zirconium orthosilicate in I4₁/amd, tetragonal, point defect Cᵢ
functional: r2SCAN with HSE06 band edges
remark: a lower state may be missing; such peaks were too low in GaN
luminescence peak if a centre of charge +2 captures an electron radiatively: 2.04 eV

MgZn₃Se₄ in P4̄3m, cubic, point defect Zr_Mg, chemically ordered alloy
functional: r2SCAN with HSE06 band edges
remark: such peaks were too low in GaN
PL peak position for radiative hole capture by the +1 charge state: 1.24 eV

wurtzite cadmium(II) selenide, point defect Ni_Cd
functional: r2SCAN+rVV10 with HSE06 band edges
remark: such peaks were too low in GaN; this method missed its lab check on levels
luminescence peak if a centre of charge +1 captures an electron radiatively: 1.10 eV

InAl3P4 in P-43m, Ru on Al's site, an ordered alloy
functional: r2SCAN with HSE06 band edges
remark: such peaks were too low in GaN
luminescence peak if a centre of charge +1 captures an electron radiatively: 1.14 eV

GaAl3P4 in P-43m, Co on Al's site, an ordered alloy
functional: r2SCAN with HSE06 band edges
remark: such peaks were too low in GaN; this method missed its lab check on levels
luminescence peak if a centre of charge 0 captures an electron radiatively: 1.30 eV

ferroelectric lithium metatantalate in R3c, rhombohedral, point defect Se_O
functional: r2SCAN with HSE06 band edges
remark: such peaks were too low in GaN
PL peak position for radiative hole capture by the 0 charge state: 1.72 eV

cubic scandium(III) oxide in Ia3̄, cubic, point defect Li_Sc, at the 8a Wyckoff position with 6 O nearest neighbours, average distance 2.12 Å
functional: r2SCAN with HSE06 band edges + a polaron self-interaction correction
remark: such peaks were too low in GaN
luminescence peak if a centre of charge -1 captures an electron radiatively: 3.25 eV

rhombohedral LaAlO3 in R-3c, Mg on Al's site
functional: r2SCAN with HSE06 band edges + a polaron self-interaction correction
remark: such peaks were too low in GaN; this method missed its lab check on levels
luminescence peak if a centre of charge 0 captures an electron radiatively: 3.81 eV